Computed values

Calculations on SrNi2F6 (strontium nickel fluoride) (C2/m) with DD-RSH-CAM yield a reflectance at 589 nm of 1.943 %, a refractive index at 589 nm of 1.324, an extinction coefficient at 589 nm of 0.000, a refractive index at 193 nm of 1.346 and an extinction coefficient at 193 nm of 0.000.
With DFT-r2SCAN, we obtain for the Sr-Au-Ga compound SrAu3Ga (P4/nmm) a reflectance at 589 nm of 60.21 %, a refractive index at 589 nm of 2.150, an extinction coefficient at 589 nm of 3.420 and an extinction coefficient at 193 nm of 1.449.
With DFT (LDA), we obtain for SnPtTe2S2 (P-1) a reflectance at 589 nm of 51.51 %, a refractive index at 589 nm of 3.909, an extinction coefficient at 589 nm of 2.854, a refractive index at 193 nm of 1.317 and an extinction coefficient at 193 nm of 2.007.
With DFT-PBEsol, we obtain for Pt4Bi3SbAs4 (R3) a reflectance at 589 nm of 59.20 %, a refractive index at 589 nm of 4.481, an extinction coefficient at 589 nm of 3.727, a refractive index at 193 nm of 1.319 and an extinction coefficient at 193 nm of 2.297.
With MS2, we obtain for the Hf-Pt-Al compound HfPtAl (P-62m) (remark: doubtful: the cells may differ in a second way, such as a distortion that only some of them made, so their differences needn't come from the stated change) a reflectance at 589 nm of 58.88 %, a refractive index at 589 nm of 3.947, an extinction coefficient at 589 nm of 3.731, a refractive index at 193 nm of 1.751 and an extinction coefficient at 193 nm of 2.268.
Calculations on an antimony substitutional on bismuth in Ba-In-Bi compound BaInBi4 (F-43m) (x_Sb = 6.25%) with DFT-r2SCAN (remark: doubtful: the cells may differ in a second way, such as a distortion that only some of them made, so their differences needn't come from the stated change) yield a reflectance at 589 nm of 60.33 %, a refractive index at 589 nm of 2.249, an extinction coefficient at 589 nm of 3.481, a refractive index at 193 nm of 0.617 and an extinction coefficient at 193 nm of 1.772.
With DFT-PBEsol, we obtain for the Ti-Al-Ir-Co compound Ti3AlIr4Co16 (P-43m) (remark: doubtful) a reflectance at 589 nm of 60.48 %, a refractive index at 589 nm of 3.532, an extinction coefficient at 589 nm of 3.900, a refractive index at 193 nm of 1.079 and an extinction coefficient at 193 nm of 2.122.
Calculations on NbMoSiGe3 (Amm2) with DFT-r2SCAN yield a reflectance at 589 nm of 55.19 %, a refractive index at 589 nm of 4.785, an extinction coefficient at 589 nm of 3.041, a refractive index at 193 nm of 2.534 and an extinction coefficient at 193 nm of 3.671.
With DFT-PBEsol, we obtain for CoAg3TiAl3 (P2) a reflectance at 589 nm of 60.23 %, a refractive index at 589 nm of 3.485, an extinction coefficient at 589 nm of 3.865, a refractive index at 193 nm of 1.075 and an extinction coefficient at 193 nm of 1.928.
Calculations on InAg3Ga4S8 (indium silver gallium sulfide) (P4/m) with DFT-PBEsol yield a reflectance at 589 nm of 31.54 %, a refractive index at 589 nm of 3.451, an extinction coefficient at 589 nm of 0.595, a refractive index at 193 nm of 1.983 and an extinction coefficient at 193 nm of 1.943.
Calculations on HfZrSn2S8 (hafnium zirconium tin sulfide) (P2/m) with rev-vdW-DF2 yield a reflectance at 589 nm of 35.25 %, a refractive index at 589 nm of 3.345, an extinction coefficient at 589 nm of 1.336, a refractive index at 193 nm of 2.112 and an extinction coefficient at 193 nm of 2.478.
With SOGGA11, we obtain for AgCl4 (C2/m) a reflectance at 589 nm of 9.615 %, a refractive index at 589 nm of 1.516, an extinction coefficient at 589 nm of 0.616, a refractive index at 193 nm of 1.906 and an extinction coefficient at 193 nm of 0.033.
Calculations on Hf2Ti2P5 (hafnium titanium phosphide) (C2/m) with DFT (LDA) yield a reflectance at 589 nm of 48.12 %, a refractive index at 589 nm of 3.308, an extinction coefficient at 589 nm of 2.636, a refractive index at 193 nm of 1.524 and an extinction coefficient at 193 nm of 2.193.
Calculations on Cd2HgS3 (Imm2) with DFT-HSE06 (remark: doubtful: the k-mesh, or the interpolation on it, may be too coarse) yield a reflectance at 589 nm of 19.69 % and a refractive index at 589 nm of 2.555.
Calculations on Ta3NbSeS11 (Pm) with r²SCAN+D3(BJ) yield a reflectance at 589 nm of 39.02 %, a refractive index at 589 nm of 4.104, an extinction coefficient at 589 nm of 0.934, a refractive index at 193 nm of 1.937 and an extinction coefficient at 193 nm of 2.249.
With GW (G0W0@r²SCAN), we obtain for LaBiO2I2 (P4mm) a reflectance at 589 nm of 17.26 %, a refractive index at 589 nm of 2.422, an extinction coefficient at 589 nm of 0.000, a refractive index at 193 nm of 2.583 and an extinction coefficient at 193 nm of 1.967.
Calculations on Y2AlIr3 (R-3m) with DFT-r2SCAN yield a reflectance at 589 nm of 51.84 %, a refractive index at 589 nm of 3.315, an extinction coefficient at 589 nm of 2.986, a refractive index at 193 nm of 1.605 and an extinction coefficient at 193 nm of 1.843.
Calculations on V4GaPb (P4/mmm) with DFT-PBEsol yield a reflectance at 589 nm of 53.72 %, a refractive index at 589 nm of 4.302, a refractive index at 193 nm of 1.432 and an extinction coefficient at 193 nm of 2.576.
With rev-vdW-DF2, we obtain for CdHgO2 (cadmium mercury oxide) (Pmmn) a reflectance at 589 nm of 29.81 %, a refractive index at 589 nm of 2.855, an extinction coefficient at 589 nm of 1.187, a refractive index at 193 nm of 1.431 and an extinction coefficient at 193 nm of 1.215.
With r²SCAN+D3(BJ), we obtain for CuAgCl8 (copper silver chloride) (C2) a reflectance at 589 nm of 13.63 %, a refractive index at 589 nm of 1.670, an extinction coefficient at 589 nm of 0.778, a refractive index at 193 nm of 2.009 and an extinction coefficient at 193 nm of 0.086.
Calculations on the Pt-Pb-Al compound Pt6PbAl (P4/mmm) with DFT-r2SCAN yield a reflectance at 589 nm of 62.02 %, a refractive index at 589 nm of 4.550, an extinction coefficient at 589 nm of 4.138, a refractive index at 193 nm of 1.715 and an extinction coefficient at 193 nm of 1.942.
With DFT-PBEsol, we obtain for Ga3AlIn2Sb3As3 (P1) a reflectance at 589 nm of 42.74 %, a refractive index at 589 nm of 4.156, an extinction coefficient at 589 nm of 1.565, a refractive index at 193 nm of 0.823 and an extinction coefficient at 193 nm of 2.286.
Calculations on Sc3CuZn3Si2 (scandium copper zinc silicide) (P-62m) with DFT-PBEsol yield a reflectance at 589 nm of 56.13 %, a refractive index at 589 nm of 3.879, an extinction coefficient at 589 nm of 3.401, a refractive index at 193 nm of 1.197 and an extinction coefficient at 193 nm of 2.535.
Calculations on Na6AsPS8 (Pm) with DFT (LDA) yield a reflectance at 589 nm of 14.47 %, a refractive index at 589 nm of 2.228, an extinction coefficient at 589 nm of 0.002, a refractive index at 193 nm of 2.055 and an extinction coefficient at 193 nm of 1.508.
Calculations on Mg2Hg3SSe4 (Cm) with DFT-PBEsol yield a reflectance at 589 nm of 27.80 %, a refractive index at 589 nm of 3.084, an extinction coefficient at 589 nm of 0.637, a refractive index at 193 nm of 2.153 and an extinction coefficient at 193 nm of 1.638.
With AM05, we obtain for CsRb2Na15As6 (cesium rubidium sodium arsenide) (P31m) a reflectance at 589 nm of 36.98 %, a refractive index at 589 nm of 3.126, an extinction coefficient at 589 nm of 1.679, a refractive index at 193 nm of 0.661 and an extinction coefficient at 193 nm of 1.165.
With DFT-r2SCAN, we obtain for VSe (vanadium selenide) (Pnma) a reflectance at 589 nm of 46.90 %, a refractive index at 589 nm of 3.370, a refractive index at 193 nm of 1.743 and an extinction coefficient at 193 nm of 2.276.
Calculations on In5CP4 (I4/m) with DFT-r2SCAN yield a reflectance at 589 nm of 39.30 %, a refractive index at 589 nm of 3.818, an extinction coefficient at 589 nm of 1.396, a refractive index at 193 nm of 1.125 and an extinction coefficient at 193 nm of 1.736.
With DFT-r2SCAN, we obtain for the Cu-Au-Sn compound Cu4AuSn (C2) a reflectance at 589 nm of 71.14 %, a refractive index at 589 nm of 1.643, an extinction coefficient at 589 nm of 3.973, a refractive index at 193 nm of 1.308 and an extinction coefficient at 193 nm of 1.857.
With DFT-PBEsol, we obtain for MoFe3Si2 (P4/mmm) a reflectance at 589 nm of 56.39 %, a refractive index at 589 nm of 3.809, an extinction coefficient at 589 nm of 3.437, a refractive index at 193 nm of 2.337 and an extinction coefficient at 193 nm of 2.054.
With SCAN, we obtain for a fluorine substitutional on nitrogen in c-BN (1 out of 16) a reflectance at 589 nm of 25.75 %, a refractive index at 589 nm of 1.057, an extinction coefficient at 589 nm of 1.210, a refractive index at 193 nm of 2.199 and an extinction coefficient at 193 nm of 0.057.
With DFT-PBEsol, we obtain for Hf3Zr3CoAlIn (P-6) a reflectance at 589 nm of 54.80 %, a refractive index at 589 nm of 3.099, an extinction coefficient at 589 nm of 3.259, a refractive index at 193 nm of 1.383 and an extinction coefficient at 193 nm of 1.951.